Computed values

[PBE] LaBr2Cl in Pm, monoclinic (remark: doubtful: it includes the strain energy of another functional's geometry): enthalpy of mixing ΔH_mix from the P63/m end members LaCl3 and LaBr3 = 4.536 meV/atom